{"compound": "HgTe7Zn6", "space_group": "I-4m2, No. 119", "method": "MACE-MPA-0 (machine-learned potential)", "single-crystal elastic constant C44 [GPa]": 26.72, "Poisson's ratio (Voigt–Reuss–Hill average)": 0.309, "longitudinal sound speed in the polycrystalline material [km/s]": 3.479, "shear sound speed (polycrystalline) [km/s]": 1.827, "θ_D from elastic constants [K]": 194.1}
{"compound": "CaCl6Sn", "space_group": "R-3, No. 148", "method": "PET-OMat-S (machine-learned potential)", "single-crystal elastic constant C44 [GPa]": 16.57, "Poisson's ratio (Voigt–Reuss–Hill average)": 0.225, "longitudinal sound speed in the polycrystalline material [km/s]": 3.353, "shear sound speed (polycrystalline) [km/s]": 1.997, "θ_D from elastic constants [K]": 216.8}
{"compound": "Rb2ZnSnTe4", "space_group": "I-42m", "method": "PET-OMAD-S+D3(BJ) (machine-learned potential)", "single-crystal elastic constant C44 [GPa]": 16.01, "Poisson's ratio (Voigt–Reuss–Hill average)": 0.236, "longitudinal sound speed in the polycrystalline material [km/s]": 2.794, "shear sound speed (polycrystalline) [km/s]": 1.643, "θ_D from elastic constants [K]": 172.3}
{"compound": "C3Ti2V2", "space_group": "R3m, No. 160", "method": "MACE-MPA-0 (machine-learned potential)", "single-crystal elastic constant C44 [GPa]": 6.47, "Poisson's ratio (Voigt–Reuss–Hill average)": 0.411}
{"compound": "IrRh6In", "space_group": "P4/mmm", "method": "r2SCAN meta-GGA", "single-crystal elastic constant C44 [GPa]": 142.3, "Poisson's ratio (Voigt–Reuss–Hill average)": 0.281, "longitudinal sound speed in the polycrystalline material [km/s]": 5.647, "shear sound speed (polycrystalline) [km/s]": 3.115, "θ_D from elastic constants [K]": 424.3}
{"compound": "AuFeRh", "space_group": "P4/nmm, No. 129", "method": "MACE-MPA-0 (machine-learned potential)", "single-crystal elastic constant C44 [GPa]": 60.65, "Poisson's ratio (Voigt–Reuss–Hill average)": 0.356, "longitudinal sound speed in the polycrystalline material [km/s]": 4.141, "shear sound speed (polycrystalline) [km/s]": 1.958, "θ_D from elastic constants [K]": 266.1}
{"compound": "Ga2N6Na3Tl3", "space_group": "P-6, No. 174", "method": "SevenNet-l3i5 (machine-learned potential)", "single-crystal elastic constant C44 [GPa]": 22.94, "Poisson's ratio (Voigt–Reuss–Hill average)": 0.315, "longitudinal sound speed in the polycrystalline material [km/s]": 3.657, "shear sound speed (polycrystalline) [km/s]": 1.902, "θ_D from elastic constants [K]": 250.5}
{"compound": "C3PV6", "space_group": "R3, No. 146", "method": "PET-OMAD-S (machine-learned potential)", "single-crystal elastic constant C44 [GPa]": 114.3, "Poisson's ratio (Voigt–Reuss–Hill average)": 0.327, "longitudinal sound speed in the polycrystalline material [km/s]": 7.898, "shear sound speed (polycrystalline) [km/s]": 4.006, "θ_D from elastic constants [K]": 603.4}
{"compound": "MnSbSr", "space_group": "P4/nmm, No. 129", "system": "pressurized to 4.5 GPa", "method": "SevenNet-l3i5 (machine-learned potential)", "single-crystal elastic constant C44 [GPa]": 13.71, "Poisson's ratio (Voigt–Reuss–Hill average)": 0.318, "longitudinal sound speed in the polycrystalline material [km/s]": 3.376, "shear sound speed (polycrystalline) [km/s]": 1.745, "θ_D from elastic constants [K]": 201.8}
{"compound": "ordered La2In0.5Ga0.5N", "space_group": "P-6m2, No. 187", "system": "with the lattice vectors of Sc4InGaN2", "method": "MACE-MPA-0 (machine-learned potential)", "single-crystal elastic constant C44 [GPa]": 95.67, "Poisson's ratio (Voigt–Reuss–Hill average)": 0.447, "longitudinal sound speed in the polycrystalline material [km/s]": 5.626, "shear sound speed (polycrystalline) [km/s]": 1.741, "θ_D from elastic constants [K]": 231.3}
{"compound": "HgPb2Sr4", "space_group": "R-3m, No. 166", "method": "DFT (PBEsol)", "single-crystal elastic constant C44 [GPa]": 18.96, "Poisson's ratio (Voigt–Reuss–Hill average)": 0.224, "longitudinal sound speed in the polycrystalline material [km/s]": 2.926, "shear sound speed (polycrystalline) [km/s]": 1.745, "θ_D from elastic constants [K]": 173.4}
{"compound": "IrLaPdSb2", "space_group": "P4/nmm, No. 129", "method": "SevenNet-0 (machine-learned potential)", "single-crystal elastic constant C44 [GPa]": 8.64, "Poisson's ratio (Voigt–Reuss–Hill average)": 0.447, "longitudinal sound speed in the polycrystalline material [km/s]": 3.664, "shear sound speed (polycrystalline) [km/s]": 1.139, "θ_D from elastic constants [K]": 136.3}
{"compound": "Mn4Ni5", "space_group": "I4/mmm, No. 139", "method": "MEAM (force field)", "remark": "not the ground state", "single-crystal elastic constant C44 [GPa]": 78.32, "Poisson's ratio (Voigt–Reuss–Hill average)": 0.336, "longitudinal sound speed in the polycrystalline material [km/s]": 5.460, "shear sound speed (polycrystalline) [km/s]": 2.716, "θ_D from elastic constants [K]": 400.8}
{"compound": "C4Hf3NZr2", "space_group": "R3m, No. 160", "method": "MACE-MPA-0 (machine-learned potential)", "single-crystal elastic constant C44 [GPa]": 194.4, "Poisson's ratio (Voigt–Reuss–Hill average)": 0.217, "longitudinal sound speed in the polycrystalline material [km/s]": 7.174, "shear sound speed (polycrystalline) [km/s]": 4.312, "θ_D from elastic constants [K]": 610.0}
{"compound": "Ni4RuTa", "space_group": "F-43m, No. 216", "method": "DFT (PBEsol)", "single-crystal elastic constant C44 [GPa]": 133.9, "maximum site-projected spin moment [μB]": 0.311, "Poisson's ratio (Voigt–Reuss–Hill average)": 0.292, "longitudinal sound speed in the polycrystalline material [km/s]": 6.029, "shear sound speed (polycrystalline) [km/s]": 3.269, "θ_D from elastic constants [K]": 476.9}
{"compound": "Hf4MgN2Te", "space_group": "P-6m2, No. 187", "method": "SevenNet-0 (machine-learned potential)", "single-crystal elastic constant C44 [GPa]": 35.72, "Poisson's ratio (Voigt–Reuss–Hill average)": 0.354, "longitudinal sound speed in the polycrystalline material [km/s]": 4.079, "shear sound speed (polycrystalline) [km/s]": 1.936, "θ_D from elastic constants [K]": 251.2}
{"compound": "Mo7Ta", "space_group": "P4/mmm, No. 123", "method": "PET-MAD-S 1.6 (machine-learned potential)", "single-crystal elastic constant C44 [GPa]": 92.46, "Poisson's ratio (Voigt–Reuss–Hill average)": 0.269, "longitudinal sound speed in the polycrystalline material [km/s]": 5.230, "shear sound speed (polycrystalline) [km/s]": 2.941, "θ_D from elastic constants [K]": 386.6}
{"compound": "PdSc5Sn4", "space_group": "P4/mmm, No. 123", "method": "PET-OMAD-S (machine-learned potential)", "single-crystal elastic constant C44 [GPa]": 36.24, "Poisson's ratio (Voigt–Reuss–Hill average)": 0.330, "longitudinal sound speed in the polycrystalline material [km/s]": 4.202, "shear sound speed (polycrystalline) [km/s]": 2.116, "θ_D from elastic constants [K]": 256.2}
{"compound": "AuCu2Hg", "space_group": "I-4m2, No. 119", "method": "DFT (PBEsol)", "single-crystal elastic constant C44 [GPa]": 31.14}
{"compound": "AgBaSi6", "space_group": "P4/mmm, No. 123", "system": "with the lattice vectors of BaAgGa6", "method": "PET-OMat-S (machine-learned potential)", "single-crystal elastic constant C44 [GPa]": 9.42, "Poisson's ratio (Voigt–Reuss–Hill average)": 0.369, "longitudinal sound speed in the polycrystalline material [km/s]": 3.196, "shear sound speed (polycrystalline) [km/s]": 1.455, "θ_D from elastic constants [K]": 174.3}
{"compound": "CoH6KZn", "space_group": "P312, No. 149", "system": "with the lattice vectors of RbZnCoH6", "method": "SevenNet-0+D3(BJ) (machine-learned potential)", "remark": "doubtful: it relaxed to a cell whose proportions differ from the given one's by over 8%", "single-crystal elastic constant C44 [GPa]": 11.32, "Poisson's ratio (Voigt–Reuss–Hill average)": 0.286, "longitudinal sound speed in the polycrystalline material [km/s]": 4.548, "shear sound speed (polycrystalline) [km/s]": 2.490, "θ_D from elastic constants [K]": 378.9}
{"compound": "ordered AlAs0.25Sb0.75", "space_group": "I-42m, No. 121", "method": "PET-OMat-S (machine-learned potential)", "single-crystal elastic constant C44 [GPa]": 39.58, "Poisson's ratio (Voigt–Reuss–Hill average)": 0.254, "Vickers hardness (empirical model) [GPa]": 4.626, "longitudinal sound speed in the polycrystalline material [km/s]": 4.819, "shear sound speed (polycrystalline) [km/s]": 2.766, "θ_D from elastic constants [K]": 299.8}
{"compound": "MoO6V2", "space_group": "P-31m, No. 162", "method": "MACE-MPA-0 (machine-learned potential)", "single-crystal elastic constant C44 [GPa]": 77.72, "Poisson's ratio (Voigt–Reuss–Hill average)": 0.361, "longitudinal sound speed in the polycrystalline material [km/s]": 6.988, "shear sound speed (polycrystalline) [km/s]": 3.263, "θ_D from elastic constants [K]": 492.9}
{"compound": "rhombohedral double perovskite La2MnNiO6", "method": "MACE-MPA-0 (machine-learned potential)", "single-crystal elastic constant C44 [GPa]": 31.18, "Poisson's ratio (Voigt–Reuss–Hill average)": 0.372, "longitudinal sound speed in the polycrystalline material [km/s]": 5.536, "shear sound speed (polycrystalline) [km/s]": 2.502, "θ_D from elastic constants [K]": 365.5}
{"compound": "AuGeRh2", "space_group": "Fm-3m, No. 225", "system": "with the lattice vectors of Rh2CuGe", "method": "DFT (PBEsol)", "single-crystal elastic constant C44 [GPa]": 37.15, "Poisson's ratio (Voigt–Reuss–Hill average)": 0.456, "longitudinal sound speed in the polycrystalline material [km/s]": 5.405, "shear sound speed (polycrystalline) [km/s]": 1.544, "θ_D from elastic constants [K]": 222.7}
{"compound": "Co3Mo2Si Laves phase", "method": "PET-OMat-S (machine-learned potential)", "single-crystal elastic constant C44 [GPa]": 119.7, "Poisson's ratio (Voigt–Reuss–Hill average)": 0.257, "longitudinal sound speed in the polycrystalline material [km/s]": 6.720, "shear sound speed (polycrystalline) [km/s]": 3.842, "θ_D from elastic constants [K]": 554.4}
{"compound": "Ag4Al6IrNi", "space_group": "P4mm, No. 99", "method": "SevenNet-l3i5 (machine-learned potential)", "single-crystal elastic constant C44 [GPa]": 7.61, "Poisson's ratio (Voigt–Reuss–Hill average)": 0.428, "longitudinal sound speed in the polycrystalline material [km/s]": 4.161, "shear sound speed (polycrystalline) [km/s]": 1.475, "θ_D from elastic constants [K]": 200.3}
{"compound": "CuS2Zn", "space_group": "P3m1, No. 156", "method": "SevenNet-l3i5 (machine-learned potential)", "single-crystal elastic constant C44 [GPa]": 16.54, "Poisson's ratio (Voigt–Reuss–Hill average)": 0.385, "longitudinal sound speed in the polycrystalline material [km/s]": 4.909, "shear sound speed (polycrystalline) [km/s]": 2.126, "θ_D from elastic constants [K]": 268.0}
{"compound": "Cu8Ge", "space_group": "I4/mmm", "method": "PET-OMat-S (machine-learned potential)", "single-crystal elastic constant C44 [GPa]": 63.44, "Poisson's ratio (Voigt–Reuss–Hill average)": 0.356, "longitudinal sound speed in the polycrystalline material [km/s]": 4.540, "shear sound speed (polycrystalline) [km/s]": 2.147, "θ_D from elastic constants [K]": 312.2}
{"compound": "C2N3SiTi4", "space_group": "R3m, No. 160", "method": "PET-OMat-S (machine-learned potential)", "single-crystal elastic constant C44 [GPa]": 145.5, "Poisson's ratio (Voigt–Reuss–Hill average)": 0.247, "longitudinal sound speed in the polycrystalline material [km/s]": 9.415, "shear sound speed (polycrystalline) [km/s]": 5.456, "θ_D from elastic constants [K]": 849.1}
{"compound": "VCu3", "space_group": "Fm-3m", "method": "DFT (PBEsol)", "single-crystal elastic constant C44 [GPa]": 136.3, "Poisson's ratio (Voigt–Reuss–Hill average)": 0.352}
{"compound": "Ag2MgSe4Sn", "space_group": "I-42m, No. 121", "method": "PET-OMAD-S (machine-learned potential)", "single-crystal elastic constant C44 [GPa]": 21.22, "Poisson's ratio (Voigt–Reuss–Hill average)": 0.371, "longitudinal sound speed in the polycrystalline material [km/s]": 3.615, "shear sound speed (polycrystalline) [km/s]": 1.639, "θ_D from elastic constants [K]": 184.1}